Task: estimate the HSE06 result for the α-germanium nitride (10-10) surface (outermost layer 2 Ge, subsurface N, from the bulk band edges).
Answer: ionization energy 7.1 eV

Q: What does DD-RSH-CAM give for Mg incorporated on the Ga sublattice (Mg_Ga) in wurtzite gallium nitride [P63mc, hexagonal]?
A: The zero phonon line (electron capture at charge 0) is 2.87 eV, the relaxation energy (electron capture at charge 0) is 0.58 eV, the mean phonon energy (electron capture at charge 0) is 59 meV, the lower bound on the Huang Rhys factor (electron capture at charge 0) is 9.8, the classical barrier to nonradiative capture (electron capture at charge 0) is 2.29 eV and the emission peak if radiative (electron capture at charge 0) is 2.30 eV.

Task: estimate the HSE06 result for the BaLaCuS3 (100) surface [Pnma, orthorhombic] (outermost layer Ba, subsurface S, LaS, Cu and S, from the bulk band edges).
Answer: ionization energy 2.9 eV

Task: estimate the r2SCAN result for the triclinic calcium arsenate fluoride apatite (100) surface (outermost layer half a layer of Ca, subsurface O, from the bulk band edges).
Answer: electron affinity 1.8 eV

Task: estimate the r²SCAN with HSE06 band edges result for Ga vacancy in ZnGa2GeN4 [I-42m].
Answer: unpaired electrons (charge -3) 0.00

Q: What does r²SCAN with HSE06 band edges give for B incorporated on the Al sublattice (B_Al) in TiFeIrAl [F-43m, cubic] (under the most favorable growth conditions for the defect)?
A: The formation energy with Fermi level in mid gap is 2.89 eV.

Task: estimate the r²SCAN+U+rVV10 result for CuMnCl4 [P2/m, monoclinic].
Answer: exfoliation energy 13.2 meV/Å², exfoliation energy 49 meV/atom, exfoliation energy from a better stacking 14.0 meV/Å² and layer states at Fermi level 0.42 per eV per atom

Q: What does DD-RSH-CAM give for a Se vacancy defect (Vac_Se) in monoclinic gallium(III) selenide (site at 0.13 0.41 0.36, multiplicity 4, Wyckoff letter a) (remark: further charges may be stable)?
A: The transition level above valence band (+2/0) is 0.47 eV, the transition level below conduction band (+2/0) is 2.05 eV, the transition level above valence band (0/-2) is 2.19 eV and the transition level below conduction band (0/-2) is 0.33 eV.

Q: What does r²SCAN+rVV10 with HSE06 band edges give for F incorporated on the Se sublattice (F_Se) in AuAlSe2 [Ibam, orthorhombic] (under the most favorable growth conditions for the defect)?
A: The formation energy with Fermi level in mid gap is 1.91 eV.

Task: estimate the r²SCAN with HSE06 band edges result for interstitial C in Al2CS [I-42d] (in the growth that favours it most) (remark: further charges may be stable).
Answer: formation energy with Fermi level in mid gap 2.75 eV

Q: What does r2SCAN give for a randomly substituted solid solution of SrBi1.5Sb0.5O6 [P-31m, trigonal]?
A: The mean nearest neighbour distances (Bi–O) is 2.11 Å and the mean nearest neighbour distances (Sb–O) is 2.00 Å.

Task: estimate the HSE06 result for Al on Zr's site next to Ga on Hf's site in HfZrO4 [Pc] (an ordered alloy) (remark: some electrons of Al_Zr–Ga_Hf(-4) may be the host's own; the host may rearrange around Al_Zr–Ga_Hf(-4); some electrons of Ga_Hf(-3) may be the host's own; the host may rearrange around Ga_Hf(-3)).
Answer: binding energy (positive if they attract) (Fermi level at the conduction band's bottom) -0.06 eV

Task: estimate the r²SCAN+rVV10 result for a neutral Rb vacancy defect (Va_Rb) in Rb2CuVS4 [Fddd, orthorhombic] (Rb-rich conditions).
Answer: unrelaxed formation energy 3.88 eV

Task: estimate the r²SCAN with HSE06 band edges result for N incorporated on the O sublattice (N_O) in KNa2BO3 [Pmmn, orthorhombic] (4f site at (0.54, 0.25, 0.66), at the chemical potential limit giving the lowest defect formation energy).
Answer: formation energy with Fermi level at valence band top (charge +1) 1.43 eV, formation energy with Fermi level at valence band top (charge 0) 1.44 eV and formation energy with Fermi level at valence band top (charge -1) 4.60 eV

Task: estimate the r2SCAN result for the (111) surface of ThPtSn [F-43m] (ending in Th over Pt, from the bulk band edges).
Answer: electron affinity 1.7 eV

Q: What does r2SCAN give for MgCuP [Pnma, orthorhombic]?
A: The nearest neighbours (Cu–P) is 2.40 Å and the nearest neighbours (Mg–P) is 2.58 Å.

Task: estimate the r²SCAN+rVV10 with HSE06 band edges result for H at an interstitial site (H_i) in Ba2SiSe4 [P21/m, monoclinic] (under the most favorable growth conditions for the defect).
Answer: formation energy with Fermi level in mid gap 1.87 eV

Q: What does r²SCAN+rVV10 give for a neutral In vacancy defect (Vac_In) in Ba3In2P4 [C2/c, monoclinic] (In-rich conditions)?
A: The unrelaxed formation energy is 4.35 eV and the change of net moment is 1 μB.

Task: estimate the r2SCAN result for a neutral In vacancy defect (Vac_In) in ZrNi9In2 [R-3m, rhombohedral] (In-rich conditions).
Answer: unrelaxed formation energy 2.12 eV and change of net moment 0.8 μB

Q: What does r2SCAN give for the BaIrZnGa2 (001) surface [P4/mmm, tetragonal] (outermost layer half a layer of BaZn, subsurface IrGa2)?
A: The surface energy is 0.9 J/m2.

Q: What does r2SCAN give for the BaPtAuSn2 (100) surface [P4/nmm, tetragonal] (outermost layer BaPtAuSn2, subsurface BaPtAuSn2)?
A: The work function is 3.7 eV.

Q: What does HSE06 give for a randomly substituted solid solution of PbSe0.489S0.511 [Fm-3m, cubic]?
A: The calculated gap bowing is -0.02 eV.

Q: What does r2SCAN give for a neutral Mn vacancy defect (Vac_Mn) in Mn3Pd5 [Cmmm, orthorhombic] (2a position, fractional coordinates 0, 0, 0, manganese-rich environment)?
A: The defect formation energy is 2.4 eV.

Q: What does r²SCAN with HSE06 band edges give for P incorporated on the Si sublattice (P_Si) in orthorhombic barium metasilicate (under the most favorable growth conditions for the defect)?
A: The formation energy with Fermi level in mid gap is 0.29 eV.